First-principles data

transition-state theory on RPBE//r2SCAN+rVV10 predicts that the reaction Si-H* + TiCl4 → Si-TiCl3* + HCl (ligand exchange on a hydrogen-ended surface) on Si0.5Ge0.5(100)-(2×1), with one H on each dimer atom (1.22 nm² cell) (remark: not checked against measurements; one random arrangement of the alloy) has a log10 of the rate of crossing the barrier in s⁻¹ (from the gas at 1 Torr, per free site, 100 °C) of -27.4, a log10 of the rate of crossing the barrier in s⁻¹ (from the gas at 1 Torr, per free site, 200 °C) of -21.2, a log10 of the rate of crossing the barrier in s⁻¹ (from the gas at 1 Torr, per free site, 300 °C) of -17.1 and a log10 of the rate of crossing the barrier in s⁻¹ (from the gas at 1 Torr, per free site, 400 °C) of -14.2. transition-state theory on RPBE//r2SCAN+rVV10 gives the etch step (*O)3SiF + HF(g) → (*O)2SiF2 + *OH (HF breaking the Si-O back bond, with a neighbouring group of the surface as the proton's relay) on amorphous SiO2 with 1.4 free OH per nm² (at the Si that starts bonded to F at 1.58, O at 1.62, O at 1.64 and O at 1.66 Å, whose 1.62 Å bond breaks, 1.45 nm² cell) (remark: r2SCAN+rVV10 missed its lab check on barriers; one patch of a glass that a learned potential made; one site of one small amorphous model; the surface is metastable, as it has a lower form) a log10 of the rate of crossing the barrier in s⁻¹ (from the gas at 1 Torr, per free site, 25 °C) of -25.1, a log10 of the rate of crossing the barrier in s⁻¹ (from the gas at 1 Torr, per free site, 250 °C) of -13.3 and a log10 of the rate of crossing the barrier in s⁻¹ (from the gas at 1 Torr, per free site, 600 °C) of -6.9. transition-state theory on RPBE//r2SCAN+rVV10 predicts that the reaction GeH4(g) → GeH3* + H* (dissociative adsorption) at the two atoms of one dimer (bare Si and bare Si) on otherwise Br-saturated Si(001)(2×1) (A = 2.36 nm² per surface cell) (remark: r2SCAN+rVV10 missed its lab check on barriers) has a log10 of the rate of crossing the barrier in s⁻¹ (from the gas at 1 Torr, per free site, 400 °C) of 0.3, a log10 of the rate of crossing the barrier in s⁻¹ (from the gas at 1 Torr, per free site, 600 °C) of 0.9, a log10 of the rate of crossing the barrier in s⁻¹ (from the gas at 1 Torr, per free site, 800 °C) of 1.3 and a log10 of the rate of crossing the barrier in s⁻¹ (from the gas at 1 Torr, per free site, 1000 °C) of 1.6. transition-state theory on rev-vdW-DF2//r2SCAN+rVV10 gives the etch step (*N)2(*NH)Si(NH2) + H2O(g) → (*N)2(*NH)Si(OH) + NH3(g) (H2O replacing NH2) on β-Si₃N₄(0001) surface with 6.0 NH₂ and 6.0 NH groups per nm² (surface area of 1.50 nm² per cell) (remark: r2SCAN+rVV10 missed its lab check on barriers) a log10 of the rate of crossing the barrier in s⁻¹ (from the gas at 1 Torr, per free site, 25 °C) of -18.5, a log10 of the rate of crossing the barrier in s⁻¹ (from the gas at 1 Torr, per free site, 250 °C) of -9.9, a log10 of the rate of crossing the barrier in s⁻¹ (from the gas at 1 Torr, per free site, 600 °C) of -5.2, a log10 of the rate constant of crossing the barrier in s⁻¹ (from the adsorbed state, 25 °C) of -14.1, a log10 of the rate constant of crossing the barrier in s⁻¹ (from the adsorbed state, 250 °C) of -3.0 and a log10 of the rate constant of crossing the barrier in s⁻¹ (from the adsorbed state, 600 °C) of 2.8. transition-state theory on RPBE//r2SCAN+rVV10 predicts that the reaction C2H4(g) → C2H4* (addition to dangling bonds; one C atom bonds to each site) at the two atoms of one dimer (bare Ge and bare Ge) on clean Ge(001)-2×1 (2.56 nm² cell) (remark: r2SCAN+rVV10 missed its lab check on barriers) has a log10 of the rate of crossing the barrier in s⁻¹ (from the gas at 1 Torr, per free site, 300 °C) of -0.8, a log10 of the rate of crossing the barrier in s⁻¹ (from the gas at 1 Torr, per free site, 400 °C) of -0.5 and a log10 of the rate of crossing the barrier in s⁻¹ (from the gas at 1 Torr, per free site, 500 °C) of -0.1. transition-state theory on HSE06-D3(BJ)//r2SCAN+rVV10 predicts that the ligand transfer F* + SiCl4 → Cl* + SiFCl3, which hands Cl to a top Ga atom (originally bonded to 3 F and 2 O; already with 1 Cl in place of as many F) on F-terminated β-Ga₂O₃(010) (11.6 F/nm²) (surface area of 1.37 nm² per cell) (remark: r2SCAN+rVV10 missed its lab check on barriers; a lower path may exist; the surface is metastable, as it has a lower form) has a log10 of the rate of crossing the barrier in s⁻¹ (from the gas at 1 Torr, per free site, 150 °C) of -8.0, a log10 of the rate of crossing the barrier in s⁻¹ (from the gas at 1 Torr, per free site, 250 °C) of -6.2, a log10 of the rate of crossing the barrier in s⁻¹ (from the gas at 1 Torr, per free site, 350 °C) of -5.0, a log10 of the rate constant of crossing the barrier in s⁻¹ (from the adsorbed state, 150 °C) of -3.4, a log10 of the rate constant of crossing the barrier in s⁻¹ (from the adsorbed state, 250 °C) of -0.3 and a log10 of the rate constant of crossing the barrier in s⁻¹ (from the adsorbed state, 350 °C) of 1.8. transition-state theory on RPBE//r2SCAN+rVV10 gives the reaction Si2H6(g) → Si2H5* + H* (dissociative adsorption) at the two atoms of one dimer (bare Si and bare Si) on clean Si(001)-2×1, with one P atom in the nearest like top site that isn't bonded to the site (2.36 nm² cell) (remark: r2SCAN+rVV10 missed its lab check on barriers) a log10 of the rate of crossing the barrier in s⁻¹ (from the gas at 1 Torr, per free site, 400 °C) of -1.7, a log10 of the rate of crossing the barrier in s⁻¹ (from the gas at 1 Torr, per free site, 600 °C) of -1.0, a log10 of the rate of crossing the barrier in s⁻¹ (from the gas at 1 Torr, per free site, 800 °C) of -0.5 and a log10 of the rate of crossing the barrier in s⁻¹ (from the gas at 1 Torr, per free site, 1000 °C) of -0.2. transition-state theory on r2SCAN+rVV10 gives the reaction O-H* + GaMe3 → O-GaMe2* + CH4 (first ligand exchange) on hydroxylated monoclinic HfO2(001), with 7.6 bridging OH per nm² (1.06 nm² cell) (remark: this method missed its lab check on barriers) a log10 of the rate of crossing the barrier in s⁻¹ (from the gas at 1 Torr, per free site, 400 °C) of 4.5, a log10 of the rate constant of crossing the barrier in s⁻¹ (from the adsorbed state, 100 °C) of 6.0, a log10 of the rate constant of crossing the barrier in s⁻¹ (from the adsorbed state, 200 °C) of 7.5, a log10 of the rate constant of crossing the barrier in s⁻¹ (from the adsorbed state, 300 °C) of 8.4 and a log10 of the rate constant of crossing the barrier in s⁻¹ (from the adsorbed state, 400 °C) of 9.1. transition-state theory on rev-vdW-DF2//r2SCAN+rVV10 predicts that the reaction GeH4(g) → GeH3* + H* (dissociative adsorption; GeH3 goes to the Ga atom and H to the N atom) at two bonded surface atoms (bare Ga and bare N) on pristine (112̄0) facet of GaN (in-plane supercell area of 1.14 nm²) (remark: r2SCAN+rVV10 missed its lab check on barriers) has a log10 of the rate of crossing the barrier in s⁻¹ (from the gas at 1 Torr, per free site, 700 °C) of 1.9, a log10 of the rate of crossing the barrier in s⁻¹ (from the gas at 1 Torr, per free site, 900 °C) of 2.2, a log10 of the rate of crossing the barrier in s⁻¹ (from the gas at 1 Torr, per free site, 1100 °C) of 2.4, a log10 of the rate constant of crossing the barrier in s⁻¹ (from the adsorbed state, 700 °C) of 9.6, a log10 of the rate constant of crossing the barrier in s⁻¹ (from the adsorbed state, 900 °C) of 10.1 and a log10 of the rate constant of crossing the barrier in s⁻¹ (from the adsorbed state, 1100 °C) of 10.5. transition-state theory on ωB97M-V//r2SCAN+rVV10 gives the reaction Si2H6(g) → SiH3* + SiH3* (dissociative adsorption; SiH3 goes to the Si atom and SiH3 to the Ge atom) at the two atoms of one dimer (bare Si and bare Ge) on otherwise H-covered Si0.75Ge0.25(001)-2×1, strained to the lattice of Si (−1.0%) (2.36 nm² cell) (remark: r2SCAN+rVV10 missed its lab check on barriers; one random arrangement of the alloy) a log10 of the rate of crossing the barrier in s⁻¹ (from the gas at 1 Torr, per free site, 400 °C) of -0.2, a log10 of the rate of crossing the barrier in s⁻¹ (from the gas at 1 Torr, per free site, 600 °C) of 0.3, a log10 of the rate of crossing the barrier in s⁻¹ (from the gas at 1 Torr, per free site, 800 °C) of 0.7, a log10 of the rate of crossing the barrier in s⁻¹ (from the gas at 1 Torr, per free site, 1000 °C) of 1.0, a log10 of the rate constant of crossing the barrier in s⁻¹ (from the adsorbed state, 400 °C) of 6.5 and a log10 of the rate constant of crossing the barrier in s⁻¹ (from the adsorbed state, 600 °C) of 7.9. transition-state theory on RPBE//r2SCAN+rVV10 predicts that the reaction N-TiCl3* + NH3 → N-TiCl2(NH2)* + HCl (co-reactant's ligand exchange; following N-H* + TiCl4 → N-TiCl3* + HCl; the grafted Ti is bonded to one N and two NH of the surface) on TiN(111), with a full layer of NH in the places of the next N (A = 0.93 nm² per surface cell) (remark: r2SCAN+rVV10 missed its lab check on barriers; a lower path may exist; the products lie above the transition state) has a log10 of the rate of crossing the barrier in s⁻¹ (from the gas at 1 Torr, per free site, 100 °C) of -11.4, a log10 of the rate of crossing the barrier in s⁻¹ (from the gas at 1 Torr, per free site, 200 °C) of -8.3, a log10 of the rate of crossing the barrier in s⁻¹ (from the gas at 1 Torr, per free site, 300 °C) of -6.3, a log10 of the rate of crossing the barrier in s⁻¹ (from the gas at 1 Torr, per free site, 400 °C) of -4.8, a log10 of the rate constant of crossing the barrier in s⁻¹ (from the adsorbed state, 100 °C) of -4.4 and a log10 of the rate constant of crossing the barrier in s⁻¹ (from the adsorbed state, 200 °C) of -0.8. transition-state theory on RPBE//r2SCAN+rVV10 predicts that the etch step CH3F(g) → CH3 (on 1 Si) + F (on 1 Si) (CH3F breaking its C-F bond) on bare 4H-SiC(11-20) (surface area of 1.07 nm² per cell) (remark: not checked against measurements; a lower path may exist; a spin crossing wasn't calculated) has a log10 of the rate of crossing the barrier in s⁻¹ (from the gas at 1 Torr, per free site, 25 °C) of -4.6, a log10 of the rate of crossing the barrier in s⁻¹ (from the gas at 1 Torr, per free site, 250 °C) of -1.4 and a log10 of the rate of crossing the barrier in s⁻¹ (from the gas at 1 Torr, per free site, 600 °C) of 0.6. transition-state theory on ωB97M-V//r2SCAN+rVV10 predicts that the etch step CH3F(g) → CH3 (on 1 O) + F (on 1 Ti) (CH3F breaking its C-F bond) on bare anatase TiO₂(101) (surface area of 1.16 nm² per cell) (remark: not checked against measurements) has a log10 of the rate of crossing the barrier in s⁻¹ (from the gas at 1 Torr, per free site, 25 °C) of -17.5, a log10 of the rate of crossing the barrier in s⁻¹ (from the gas at 1 Torr, per free site, 250 °C) of -9.3, a log10 of the rate of crossing the barrier in s⁻¹ (from the gas at 1 Torr, per free site, 600 °C) of -4.8, a log10 of the rate constant of crossing the barrier in s⁻¹ (from the adsorbed state, 25 °C) of -17.1, a log10 of the rate constant of crossing the barrier in s⁻¹ (from the adsorbed state, 250 °C) of -4.7 and a log10 of the rate constant of crossing the barrier in s⁻¹ (from the adsorbed state, 600 °C) of 1.9. transition-state theory on rev-vdW-DF2//r2SCAN+rVV10 gives the etch step CH2F2(g) → CH2F (on 1 O) + F (on 1 Al) (CH2F2 breaking its C-F bond) on clean α-Al₂O₃(0001) surface (simulation cell of 1.37 nm²) (remark: not checked against measurements) a log10 of the rate of crossing the barrier in s⁻¹ (from the gas at 1 Torr, per free site, 250 °C) of 1.6, a log10 of the rate of crossing the barrier in s⁻¹ (from the gas at 1 Torr, per free site, 600 °C) of 1.5, a log10 of the rate constant of crossing the barrier in s⁻¹ (from the adsorbed state, 25 °C) of 0.7, a log10 of the rate constant of crossing the barrier in s⁻¹ (from the adsorbed state, 250 °C) of 5.5 and a log10 of the rate constant of crossing the barrier in s⁻¹ (from the adsorbed state, 600 °C) of 8.1. transition-state theory on RPBE//r2SCAN+rVV10 predicts that the reaction C2H2(g) → C2H2* (addition to dangling bonds; one C atom bonds to the bare site) at a bare C atom on otherwise hydrogen-terminated diamond(111) (neighbouring C site occupied by H, cell area 0.88 nm²) (remark: r2SCAN+rVV10 missed its lab check on barriers) has a log10 of the rate of crossing the barrier in s⁻¹ (from the gas at 1 Torr, per free site, 700 °C) of 0.0, a log10 of the rate of crossing the barrier in s⁻¹ (from the gas at 1 Torr, per free site, 900 °C) of 0.7 and a log10 of the rate of crossing the barrier in s⁻¹ (from the gas at 1 Torr, per free site, 1100 °C) of 1.1.